DFT results

- baddeleyite-type HfO$_2$, Au interstitial, charge +2, spin 1/2, about Ci symmetry, nucleus: O with 3 Hf at 2.03 to 2.14 Å, 4.75 Å from the atom with the most spin, mean of 2 alike: DD-PBE0 on HSE06 geometries (remark: this charge is never the stable one) a$_{iso}$(¹⁷O) -2.50 MHz, ¹⁷O anisotropic HFCC A$_{aniso}$ (A∥ = A$_{iso}$ + 2A_aniso) -1.20 MHz, ¹⁷O C$_Q$ 0.68 MHz, N↑ − N↓ in the atom's Voronoi cell 0.007 electrons
- the reaction Ru(dmpd)2* + O* → Ru(CH3C(CH)CHC(CH2)CH3)(dmpd)* + OH* on Ru(10-15), dmpd: 2,4-dimethylpentadienyl: rev-vdW-DF2 (remark: this method puts whole depositions too far uphill) energy change of the surface reaction, each species adsorbed on its own -1.11 eV
- trivalent Si center back-bonded to two Si atoms and one O atom near the interface of Si(001)/SiO$_2$/HfO$_2$, 0.6 Å into the Si from interface 1, the upper (001) face of Si against SiO2, total charge 0, reaction: Si-Cl + H2O → Si-OH + HCl: HISS (remark: one path at one site in one model; the bonds that change differ from those named; not checked against measurements) forward reaction barrier 0.44 eV, reverse reaction barrier 3.19 eV, energy difference between final and initial states, E$_f$ − E$_i$ -2.75 eV
- Si$_{42}$C$_{10}$O$_{64}$ model of amorphous silicon oxycarbide containing 9 at.% carbon and no hydrogen, one CO molecule, at the transition state in the bottleneck of one simulation cell, within a ring of 9 Si and 9 O, centered 2.43 Å from the nearest atom of the unperturbed glass, shortest contact C···O 2.55 Å: r²SCAN+rVV10 (remark: the glass is a bond-switching model; for the intact gas, which may also react with the glass) highest harmonic vibrational wavenumber of the guest in the rigid glass 2160 cm⁻¹, 2nd highest harmonic eigenfrequency of the guest with the glass immobilised 240 cm⁻¹, harmonic wavenumber ν̃ of the 3rd highest guest mode in a rigid glass matrix 210 cm⁻¹, 4th highest guest harmonic frequency in the frozen-host approximation 170 cm⁻¹, 5th highest guest harmonic frequency in the frozen-host approximation 140 cm⁻¹
- one CH4 molecule on free-standing monolayer h-BN with a six-atom hole (one ring) whose 6 rim atoms each carry one H, in its physisorption well on the way in: HSE06-D3(BJ) on r²SCAN+rVV10 geometries calculated E$_{gap}$(Γ) for a sheet supercell of 72 atoms 5.67 eV
- gas-phase dissociative electron attachment e⁻ + LaMeCl2 → LaCl2 + CH3⁻: r²SCAN-D4//ωB97X-D3(BJ) (remark: not checked against measurements) thermodynamic threshold energy at 0 K 2.69 eV
- short-circuited TiN(111)/Hf$_{0.5}$Zr$_{0.5}$O$_2$(001)/TiN(111) capacitor with a polar Pca2_1 film and Ti-terminated electrodes, 8 cation planes thick, ordered alloy, rock-salt TiN strained to fit the film, abrupt single-domain model, polarization counted from cubic fluorite, with 1/2 F added for each outermost cation at its top interface, polarized toward the top interface, planes counted from the interface that the polarization points away from: r²SCAN+rVV10 (remark: not checked against measurements) DOS(E$_F$) of cation plane 7 0.032 per eV per cation, DOS(E$_F$) of cation plane 8 0.19 per eV per cation
- hydroxylated α-cristobalite SiO$_2$(101) with 4.9 single silanols per nm², reaction O-H* + Zr(NEtMe)4 → O-Zr(NEtMe)3* + HNEtMe (first ligand exchange), 1.63 nm² supercell: ωB97M-V//r²SCAN+rVV10 (remark: r2SCAN+rVV10 missed its lab check on barriers; no saddle was found; other bonds change too) overall kinetic barrier for reaction and desorption (largest cumulative climb between any state and a later one) 0.30 eV